interstitial B in amorphous Ru46W28N26, seeded in the largest open-volume sites and relaxed, site-averaged by RPBE on r2SCAN geometries (remark: the same calculation in r2SCAN missed its lab check; a learned potential made the glass; single hops understate the barrier to diffusion) -> minimum single-hop barrier 1.03 eV, solution energy at the saddle point of the lowest-barrier hop, relative to bulk B 0.45 eV
the reaction Rh(CH2CHCH2)3* + H* → Rh(CH2CHCH2)2* + CH3CHCH2* on Rh(111) by harmonic transition-state theory on rev-vdW-DF2 (remark: this method missed its lab check on barriers; the barrier may be far too high, as the path may not begin at the reactant's lowest pose; only an estimate, as no saddle converged) -> common logarithm of the rate constant of the forward reaction in s⁻¹ per site, at 200 °C and unit coverages 4.0, common logarithm of the rate constant of the forward reaction in s⁻¹ per site, at 300 °C and unit coverages 5.7, common logarithm of the rate constant of the forward reaction in s⁻¹ per site, at 400 °C and unit coverages 6.9, log10 of the backward rate constant in site⁻¹ s⁻¹ at 300 °C and unit coverages -7.8
clean AlAs(110), reaction Ga(C2H5)3(g) → Ga(C2H5)2* + C2H5* (dissociative adsorption; Ga(C2H5)2 goes to the As atom and C2H5 to the Al atom) at two bonded surface atoms (bare Al and bare As), 1.36 nm² cell by r2SCAN+rVV10 -> difference in zero-point energy between the transition state and the adsorbed state 0.02 eV, ZPE correction to the transition state energy, referenced to the separated reactants 0.02 eV, zero-point energy correction to the adsorption energy before reaction 0.00 eV, difference in zero-point energy between the product and the separated reactants (product minus reactants) 0.01 eV
zinc-blende silicon carbide, Mg dopant on a Si site, net spin moment: 1 μB for charge -1, 0 μB for charge -2 by DD-r2SCAN (remark: such values missed their lab check) -> reorganization energy in charge state -1, from the optimized geometry of charge state -2 0.39 eV, electron–phonon coupling strength (Huang–Rhys factor) in charge state -1, from the geometry of charge state -2 5.6, effective mode energy in charge state -1, one-dimensional -1/-2 configuration coordinate 63 meV, reorganization energy in charge state -2, from the optimized geometry of charge state -1 0.46 eV, electron–phonon coupling strength (Huang–Rhys factor) in charge state -2, from the geometry of charge state -1 6.0, effective mode energy in charge state -2, one-dimensional -1/-2 configuration coordinate 70 meV
non-crystalline Ga-Zn oxide of metal composition Ga:Zn = 1:5, O atom (bonded to 1 Ga and 3 Zn; 3.46 Å from the defect) at interstitial H (charge +1; as a hydroxyl; nearest metals Zn at 2.4 Å, Ga at 2.5 Å, Zn at 2.6 Å, Zn at 2.6 Å and Zn at 2.8 Å) by LAK on r2SCAN geometries (remark: such values missed their lab check; a learned potential made the glass; includes a lasting rearrangement of the glass) -> NQCC C_Q for ¹⁷O 2.64 MHz
Si2N2O (Cmc21), Sb on Si's site, net spin 0 μB at charge +1 and 1 μB at charge 0 by HISS -> configuration-coordinate difference ΔQ between the q = +1 and q = 0 equilibrium geometries 4.26 amu^½ Å, maximum atomic displacement between charge states +1 and 0 0.55 Å
amorphous In-Ga oxide (In:Ga = 1:2), Ga atom (bonded to 5 O; 3.82 Å from the defect) at interstitial H (charge -1; as H on metal; nearest metals In at 1.8 Å, Ga at 1.9 Å, Ga at 2.6 Å, In at 2.7 Å and Ga at 3.2 Å) by r2SCAN (remark: such values missed their lab check; a learned potential made the glass; usually not the lowest form at this charge) -> quadrupole interaction constant C_Q of the ⁷¹Ga nucleus 24.4 MHz, quadrupole asymmetry parameter η 0.71
step WOCl4* + Si* → WOCl3* + SiCl* on Si-terminated tetragonal WSi2(112) at a pre-existing Si coverage of 14.5 per nm², slab cell with a surface area of 1.24 nm² by RPBE//rev-vdW-DF2 (remark: the surface itself rearranges; the layer rearranges into a lower form than its reference; the search may have missed a lower arrangement of the layer; only an estimate, as no saddle converged) -> reaction barrier referenced to the separately adsorbed reactants 0.69 eV, E_TS − E(separately adsorbed products) 2.00 eV
interstitial Mo in amorphous TeO2, charge +5 e, most stable site in each amorphous cell, cell-averaged by r2SCAN (remark: this method missed its lab check; a learned potential made the glass) -> nearest-neighbor distance of Mo 1.73 Å
bare a-Al2O3, reacted acetic acid (split into C2H3O2 (on Al) and H (on O)), adsorption density 0.90 nm⁻² by r2SCAN on r2SCAN+rVV10 geometries (remark: one small patch, and a learned potential made the glass; other products may be lower) -> adsorbate-induced vacuum level shift relative to the adsorbate-free surface -0.42 eV
hexagonal lanthana (No. 164), H interstitial defect, charge -1, D3d symmetry, local vibrational mode: the 2nd highest of 3 by RPBE at r2SCAN's lattice -> harmonic mode frequency ω (70-site supercell, Brillouin zone sampled at one point) 723 cm⁻¹
bixbyite indium(III) oxide, complex formed by a Hf dopant on an In site and a F interstitial defect, charge +1, spin 1/2, on the In site with 6 O at a mean 2.19 Å, about C1 symmetry, nucleus: In with 6 O at 2.11 to 2.34 Å, 2.34 Å from the atom with the most spin by HSE06 (remark: a lower, rearranged state exists; the isotropic part lacks core polarization) -> ¹¹⁵In HFC tensor principal value closest to zero -35.6 MHz, ¹¹⁵In A-tensor principal component (middle in magnitude) -35.6 MHz, ¹¹⁵In hyperfine A-tensor eigenvalue with the largest absolute value -39.5 MHz
ruthenium (No. 225), under [210] uniaxial tensile stress by PBEsol (remark: not checked against measurements; in r2SCAN an instability sets in before the peak) -> engineering strain corresponding to the ideal tensile strength 16 %
the reaction Ir(Me-amd)(CO)2* → Ir(CO)2* + Me-amd* on Ir(111) precovered with 11.2 Al per nm², 1.61 nm² cell, Me-amd: N,N'-dimethylacetamidinate by rev-vdW-DF2 (remark: the surface itself rearranges; the search may have missed a lower arrangement of the layer) -> Ir–C distance in the transition state, breaking bond 2.69 Å, magnitude of the imaginary vibrational wavenumber at the saddle point, slab kept rigid 159 cm⁻¹, net charge on the adsorbate at the saddle point (Bader partitioning) -3.68 e, zero-point vibrational energy correction to the forward reaction barrier -0.02 eV
amorphous InGaZnO_x (In/Ga/Zn molar ratio 1/1/4), Zn atom (neighbours O at 1.97, 2.04, 2.06 and 2.37 Å; H at 1.78 Å; nearest metal Zn at 2.98 Å; 1.78 Å from the defect) at an O vacancy holding two H (charge +2; as one H on metal and a hydroxyl; the missing O was bonded to 2 In and 2 Zn; nearest metals In at 1.9 Å, Zn at 2.1 Å, Zn at 2.2 Å, Ga at 3.1 Å and In at 3.2 Å) by LAK ΔSCF on r2SCAN geometries (remark: not checked against measurements; a learned potential made the glass; without the cell's charged background, about 0.2 eV higher per unit of positive charge) -> Zn 2p XPS binding energy shift vs. the mean over Zn atoms in the defect-free film 0.59 eV
the reaction Mo(C6H6)2(g) + NH3(g) → MoN(s) + 6 C2H2(g) + 3/2 H2(g) by r2SCAN+rVV10//rev-vdW-DF2 (remark: this method missed its lab check, putting depositions too far uphill) -> ΔE_rxn (electronic) 13.28 eV, Δ_rG at 200 °C, p_i = 1 bar for every gas 8.06 eV, Δ_rG at 300 °C, p_i = 1 bar for every gas 7.14 eV, Δ_rG at 400 °C, p_i = 1 bar for every gas 6.21 eV
germanium, complex formed by a substitutional Bi atom and a single vacancy, lowest-energy configuration for each charge state by DD-r2SCAN -> defect relaxation volume for q = 0 -3.0 Å3, minimum dE_f/dε over defect orientations for biaxial tensile strain in the (001) plane, charge state 0 -14 meV/%, largest (most positive or least negative) strain derivative of the formation energy among defect orientations, (001) biaxial tension, q = 0 34 meV/%, minimum ∂E_form/∂ε over orientations, uniaxial tension along [110] with lateral relaxation, charge state 0 -15 meV/%, rate of change of the formation energy with uniaxial-stress tensile strain along [110], q = 0, highest value over orientations 27 meV/%
ordered Hf0.5Zr0.5O2 (No. 7), complex formed by a N dopant on an O site and a Sr dopant on a Hf site, polar orthorhombic phase, Hf and Zr in alternate (001) planes, charge +2, spin 1/2, on the O site with 2 Hf and 1 Zr at a mean 2.11 Å, about C1 symmetry, nucleus: Sr with 7 O at 2.26 to 2.79 Å and 1 N at 2.53 Å, part of the defect, 2.53 Å from the atom with the most spin by HSE06 -> ⁸⁷Sr QCC (eQV_zz/h) 79.7 MHz, η 0.43, net spin within the atom's Voronoi cell 0.003 electrons, s-orbital spin population in the atom's PAW sphere -0.001 electrons, atomic d spin population ρ_d (PAW sphere) 0.002 electrons, f-orbital spin population in the atom's PAW sphere 0.001 electrons
non-crystalline In-Ga oxide of metal composition In:Ga = 1:1, In atom (with a share of the trapped electrons; neighbours O at 2.09, 2.22, 2.30 and 2.34 Å; nearest metal In at 2.80 Å; 4.23 Å from the defect) at interstitial H (charge -1; as a hydroxyl; nearest metals In at 2.5 Å, In at 2.5 Å, In at 2.6 Å, In at 2.8 Å and Ga at 3.0 Å) by LAK ΔSCF on r2SCAN geometries (remark: not checked against measurements; a learned potential made the glass; metals trap two of the electrons, and in HSE06 such forms are almost never as stable as charge +1; includes a lasting rearrangement of the glass; without the cell's charged background, about 0.2 eV higher per unit of positive charge) -> In 3d XPS binding energy shift vs. the mean over In atoms in the defect-free film 0.01 eV
hafnium carbide (No. 225), interstitial Si diffusion by RPBE on r2SCAN geometries (remark: not checked against measurements) -> E_m (3D) 2.30 eV, dissolution energy of Si at the rate-limiting saddle point (reference: bulk silicon) 7.78 eV
perovskite SrTiO3 with 4 Ba for Sr in 8 formula units, one quasi-random cell, (110) film clamped to the lattice of SrRuO3, space group Ama2, pseudocubic axes a ≤ b by r2SCAN+rVV10 (remark: not checked against measurements; functionals give different space groups; for one orientation of the dopants; omits the quantum motion that keeps real SrTiO3 non-polar; includes local shifts around the defects) -> average Ti polar off-centering along a 0.082 Å, mean Ti polar displacement ⟨u_b⟩ 0.082 Å, average polar displacement of Ti along c 0.000 Å
amorphous In-Ga-Zn oxide (In:Ga:Zn = 1:3:6), Ga atom (with a share of the trapped electrons; neighbours O at 1.88, 1.90 and 1.90 Å; nearest metal Ga at 2.39 Å; 1.27 Å from the defect) at an O vacancy with one H 3.7 Å away (charge -1; as H on metal; the missing O was bonded to 1 Ga and 3 Zn; the metals nearest to the vacant site are Ga at 1.3 Å, Ga at 1.7 Å, Zn at 2.3 Å, Zn at 3.3 Å and Zn at 3.4 Å) by HSE06 ΔSCF on r2SCAN geometries (remark: not checked against measurements; a learned potential made the glass; metals trap two of the electrons, and in HSE06 such forms are almost never as stable as charge +1; without the cell's charged background, about 0.2 eV higher per unit of positive charge) -> Ga 2p XPS binding energy shift vs. the mean over Ga atoms in the defect-free film -0.50 eV
RuCp2 adsorbed on bare Re(0001), coverage 0.95 per nm², intact by r2SCAN+rVV10 (remark: this method missed its lab check; partly dissociated, with a bond stretched by over 18%; at best metastable, as a reacted form is lower in r2SCAN+rVV10) -> adsorption energy E_ads (negative = exothermic) -2.64 eV
m-hafnia, complex formed by a F dopant on an O site and a Nb dopant on a Hf site, charge +1, spin 1/2, on the O site with 3 Hf at a mean 2.08 Å, about C1 symmetry, nucleus: Nb with 6 O at 1.99 to 2.21 Å and 1 F at 2.22 Å, part of the defect and with the most spin by HSE06 (remark: transition-metal guests' couplings missed their lab check; the orbital term is left out, and may be large) -> anisotropic hyperfine constant b of ⁹³Nb (A∥ = a + 2b) -110 MHz